Calculated properties

According to HSE06, MgSrSi (Pnma) has a calculated band gap of 0.35 eV.
At the r2SCAN level, GdBaRbH$_6$ (P-62c) shows an atomic volume of 15.4 Å³/atom.